[r2SCAN+rVV10] one Hf adatom at the A step of Ti(0001), the step with a square microfacet (remark: this method missed its lab check on barriers): hop barrier for an adatom attached at the step's foot, moving along the step = 0.648 eV, downhill hopping barrier across the step, from the upper edge = 1.446 eV, step-edge exchange barrier for downward transport, referenced to the adatom at the upper edge = 0.475 eV